Calculated properties

## O vacancy near the interface of SiO2 on relaxed Si0.25Ge0.75(001), 0.1 Å into the Si0.25Ge0.75 from interface 1, total charge 0, reaction: Si-Si + H2 → Si-H + H-Si
RPBE results
remark: one path at one site in one model; not checked against measurements
energy of the transition state relative to the final state: 1.55 eV

## (111) surface of platinum carrying 8.4 F per nm² on the terrace, etch step *PtF3 + *F → PtF4(g) (the Pt is an adatom, and takes F from the terrace), 1.07 nm² supercell
RPBE//r2SCAN+rVV10 results
remark: not checked against measurements; a higher saddle may lie on the way
E$_{a}$,rev (from the adsorbed products): 0.81 eV